## O$_{0.6364}$La$_{0.1818}$Si$_{0.1818}$ glass, interstitial copper atom (Cu$_{\mathrm{i}}$)
HSE results
remark: this method failed its lab check; a learned potential made the glass; the carrier often lies away from the defect
standard deviation over sites of the transition level above valence band (+3/+2): 0.47 eV
standard deviation over sites of the transition level above valence band (+3/+1): 0.11 eV